{"compound": "magnesium oxide", "space_group": "Fm3̄m", "system": "magnesium divacancy (Vac_Mg–Vac_Mg), charge -2, spin 1, about D2h symmetry, nucleus: Mg with 6 O at 2.04 to 2.16 Å, 2.11 Å from the atom with the most spin, mean of 4 alike", "method": "DFT-HSE06", "remark": "the isotropic part lacks core polarization", "²⁵Mg HFC principal component A_ii (smallest in magnitude) [MHz]": 0.88, "²⁵Mg HFC principal component A_ii (middle in magnitude) [MHz]": 1.27, "²⁵Mg principal hyperfine coupling constant of largest magnitude [MHz]": 1.36}